compound, symmetry, theory, energy of exfoliation [meV/Å^2], exfoliation energy [meV atom⁻¹], exfoliation energy for a more favorable stacking order [meV/Å^2], density of states D(E_F) of the free-standing layer [per eV per atom], monolayer work function [eV]
Cu2NpI6, #12, r2SCAN+rVV10, 11.5, 64, 13.3, 0.52, 5.70